Simulation summary

According to HSE06, Cs₂InCl₅ [P4/mmm] has a calculated least direct gap of 4.24 eV and a calculated band gap with spin-orbit coupling of 4.22 eV.
At the r²SCAN level, Pb₁₅Zr₁₆TiO₄₈ [P1] (remark: the magnetic order is undecided) shows a net magnetic moment of 0.0 μB/atom.
At the r²SCAN level, neutral V(Mn) in MnPd₂Cd [I4/mmm] shows a change of the net moment by a vacancy of 4.79 μB.
At the HSE06 level, pabstite (BaSnSi₃O₉) shows a formation energy of -2.8 eV/atom.
At the r²SCAN level, Ga₂Si₂O₇ [P2₁/c] shows an electronic permittivity by r2SCAN of 3.03.
According to r²SCAN, Li₂ThN₂ [P3̄m1] has a bulk modulus of 120 GPa.
According to RPBE, TmNi₄As₂ (211) [P4₂/mnm] has an adsorption energy of N by RPBE of 0.13 eV.
At the r²SCAN level, CaLu₇Nb₈C₁₆ [P1̄] shows a net magnetic moment of 0.0 μB/atom.
According to r²SCAN, the (0001) surface of BaGeTeO6 [P312] has an adsorption energy of whole H2 in r2SCAN of -0.15 eV.
According to r²SCAN, Na₂TiO₃ [C2/c] has a volume of 11 Å³/atom.
According to r²SCAN, Na5Y4Si4O16F [I-4] has a calculated band gap of 5.7 eV.
According to r²SCAN, Gd₂OS₂ [Pnma] has a bulk modulus of 80 GPa.
According to a hydrogen-like model (on r²SCAN+rVV10's band mass), interstitial Cl in Hg2ZnSe3 [Cc] (remark: a hydrogen-like estimate) has a defect's donor level, below the conduction-band bottom of 0.00 eV and a defect's deepest level, from the nearer band edge of 0.00 eV.
According to r²SCAN, Cu₂BeSnTe₄ [I4̄] has a net magnetic moment of 0.0 μB/atom.
At the r²SCAN+rVV10 level, Sr(C₃HO₄N₄)₂·4H₂O [C2/c] shows a shear modulus of 11 GPa and a Young's modulus of 30 GPa.
According to PBE0, YAg₃Cl₆ [R3̄] has a band gap by PBE0 of 5.14 eV.
At the QSGW with the vertex level, B1 magnesium sulfide shows a band gap by QSGW with the vertex of 4.88 eV and a least direct gap by QSGW with the vertex of 5.74 eV.
According to r²SCAN+rVV10, FeVTe₂ [P3m1] (remark: the magnetic order is undecided) has a net magnetic moment of 0.0 μB/atom.
According to r²SCAN, HfRhGe (201) [Pnma] has a work function of 4.1 eV.
At the HSE06 level, Ti₂Si₂O₇ [C2/m] shows a calculated least direct gap of 3.18 eV, a density of 3.62 g/cm³ and an energy above competing phases of 22 meV/atom.
According to PBEsol, Ni16Ti7SbO32 [P-43m] has a formation energy of -1.6 eV/atom.
At the HSE06 level, Hg₂OS [I4̄2d] shows a calculated band gap of 0.0 eV.
At the r²SCAN+U+rVV10 level, 2H-silver cobalt oxide (213̄0) [P6₃/mmc] (NM calculation) shows a surface energy of 1.9 J/m2.
At the r²SCAN+U level, Cr₂UO₆ [P3̄1m] shows a formation energy of -2.8 eV/atom.